compound & system & method & remark & ΔBE(Zn 2p) relative to the Zn mean in the defect-free film [eV] \\
\hline
amorphous InGaZnO4 (cooled at 270 K/ps) & Zn atom (neighbours O at 1.91, 1.99 and 2.03 Å; H at 1.69 Å; nearest metal In at 3.05 Å; 1.69 Å from the defect) at an O vacancy holding two H (charge +2; as one H on metal and a hydroxyl; the missing O was bonded to 1 In, 1 Ga and 2 Zn; nearest metals Ga at 1.8 Å, Zn at 2.1 Å, In at 2.3 Å, Zn at 2.5 Å and Zn at 3.3 Å) & HSE06 ΔSCF on r2SCAN geometries & not checked against measurements; a learned potential made the glass; without the cell's charged background, about 0.2 eV higher per unit of positive charge & 0.31 \\